DFT results

Task: estimate the vdW-DF-cx result for VWC2 (P4/mmm).
Answer: electronic DOS in a window of about ±0.4 eV centered on the Fermi energy 0.574 states/eV per atom

Q: What does DFT (LDA) give for a neutral interstitial Cu atom (Cu(i)) in SnSi7 (P21/m) (32-atom cell)?
A: The electronic DOS in a window of about ±0.4 eV centered on the Fermi energy is 0.155 states/eV per atom.

Q: What does WC give for a neutral vacancy on the Si sublattice (V(Si)) (site 4 of 4) in Si2CGe (Pmc21) (32-atom cell)?
A: The electronic DOS in a window of about ±0.4 eV centered on the Fermi energy is 0.205 states/eV per atom.

Task: estimate the r²SCAN+rVV10 result for a neutral vacancy on the Ni sublattice (V(Ni)) in ZrNi4Cu (F-43m) (24-atom cell).
Answer: electronic DOS in a window of about ±0.4 eV centered on the Fermi energy 0.724 states/eV per atom